Simulation summary

compound & system & theory & remark & shortest adsorbate–surface N–In distance [Å] & shortest adsorbate–surface Si–O distance [Å] & shortest H···O hydrogen-bond distance (adsorbate N-H donor) [Å] & maximum change in Si–N bond length upon adsorption [Å] & maximum change in Si–H bond length upon adsorption [Å] & maximum change in C–N bond length upon adsorption [Å] \\
\hline
SiH2(NHtBu)2 adsorbed on hydroxylated bixbyite In2O3(111), with 3.4 bridging OH per nm² & adsorbed without dissociation, 0.56/nm² & r2SCAN+rVV10 & at best metastable, as a reacted form is lower in r2SCAN+rVV10 & 2.33 & 1.73 & 2.08 & 0.141 & 0.063 & 0.032 \\